Computed values

Compound, Case, Theory, Remark, Segregation energy from the film's middle (negative if favorable) [eV per La]
polar o-phase (Pca21) ZrO2 (001) film with 6 layers of metal ions and vacuum on both sides, "polar axis c, 1×2 cell, with 2 × (OH⁻ added on the positive face and H⁺ added on the negative face), doped with 1 La for Zr and 1 F for O per 53 Å² cell, dopants in the outermost cation layer at the polarization's positive face", LDA on r²SCAN+rVV10 geometries, the same calculation in r2SCAN+rVV10 missed its lab check; includes a rearrangement of a face with the dopants in the middle, -0.950